DFT results

- orthorhombic CrF₈Na₂Sc (Cmmm): r²SCAN+U electron effective mass along c 11 m_0
- NH4HF2 (Pmna): r²SCAN+rVV10 electron effective mass along c 0.55 m_0, effective mass of electrons along the crystallographic a axis 0.56 m_0, electron effective mass along the b axis 0.58 m_0
- RbNaRuO3 (C2/c): r²SCAN conduction-band effective mass normal to the (001) plane 1.6 m_0, effective mass of electrons along the crystallographic a axis 8.8 m_0
- monoclinic As₄Ba₃Si₂ (C2/c): r²SCAN+rVV10 electron effective mass along the b axis 0.28 m_0, effective electron mass at 8° to the a direction 0.33 m_0, electron effective mass along a direction 8° from the reciprocal axis c* 2.1 m_0
- monoclinic C₁₀H₈Br₂CdCl₂N₂ (P2₁/c): r²SCAN+rVV10 effective electron mass at 28° to the a direction 3.9 m_0, me* (11° from [101̄]) 4.7 m_0
- monoclinic Au₂GeS₂Se₂Sr (C2): r²SCAN+rVV10 electron effective mass along a direction 5° from [001] 0.25 m_0, electron effective mass along the b axis 0.33 m_0, mn* at 5° to the bc-plane normal 0.38 m_0
- orthorhombic lutetium orthoaluminate (Imma): r²SCAN electron effective mass along the b axis 0.59 m_0, effective mass of electrons along the crystallographic a axis 0.62 m_0, electron effective mass along c 1.1 m_0
- Mg30FeCrO32 (Pmmm): r²SCAN+U electron effective mass along the b axis 38 m_0, electron effective mass along c 44 m_0
- tetragonal MgMoO₆Ta (P4₂nm): r²SCAN+U electron eff. mass (ab plane) 3.0 m_0, electron effective mass along c 1.6 m_0
- orthorhombic La₄S₅Se (Immm): r²SCAN+rVV10 electron effective mass along the b axis 0.33 m_0, effective mass of electrons along the crystallographic a axis 0.34 m_0
- tetragonal CaMo₂O₈Y (I4̄): r²SCAN+U electron eff. mass (ab plane) 4.2 m_0, electron effective mass along c 18 m_0
- monoclinic S₄TaY (C2/c): r²SCAN+rVV10 effective electron mass at 10° to the a direction 0.58 m_0, electron effective mass along the b axis 1.6 m_0, electron effective mass along a direction 10° from the reciprocal axis c* 1.8 m_0
- monoclinic Cl₄Cs₂F₂Rh (C2/m): r²SCAN+rVV10 electron effective mass along a direction 6° from [001] 10 m_0, mn* at 6° to the bc-plane normal 15 m_0, electron effective mass along the b axis 20 m_0
- Ca2CoWO6 (P21/c): r²SCAN+U electron effective mass along the b axis 3.9 m_0, mn* at 22° to the bc-plane normal 11 m_0, electron effective mass along a direction 22° from [001] 17 m_0
- monoclinic Na₂PaSe₆Sr₃ (C2/m): r²SCAN+rVV10 me* (5° from [101]) 4.0 m_0, electron effective mass along the b axis 4.5 m_0, me* (5° from [101̄]) 10 m_0
- RbInMo2O8 (P-3m1): r²SCAN electron eff. mass (ab plane) 3.2 m_0, electron effective mass along c 46 m_0